A neutral C interstitial in PtAgCuAl9 in P4mm (48-atom cell, from the pure elements) was studied in r2SCAN+SOC (remark: doubtful: it includes the strain energy of another functional's geometry), where its formation energy equals 1.22 eV.
Within r²SCAN, the neutral H interstitial in CaFeO<sub>6</sub>Te in #149 (27-atom cell, from the pure elements) is found to have a formation energy of 1.70 eV.
The (100) surface of V5Al3 in I4/mmm (5.5 Å film) was studied in GGA-PBEsol, where its theoretical E<sub>g</sub> equals 0.00 eV.
Within HSE, the (11-20) facet of Cd<sub>4</sub>S<sub>3</sub>Te in #160 (6.3 Å film) is found to have an electron affinity χ of 3.71 eV.